First-principles data

Within r2SCAN meta-GGA, Co diffusion along the (21-31) twin boundary in hcp Ru (remark: this method missed its lab check) is found to have a migration barrier of the pair of substitutional Co and a vacancy on Ru sites (along [-12-1-3]) of 1.51 eV, a migration barrier of the pair of substitutional Co and a vacancy on Ru sites (in the plane, perpendicular to [-12-1-3]) of 1.96 eV, a migration barrier of the Co interstitial or interstitialcy (along [-12-1-3]) of 1.38 eV and a migration barrier of the Co interstitial or interstitialcy (in the plane, perpendicular to [-12-1-3]) of 1.97 eV.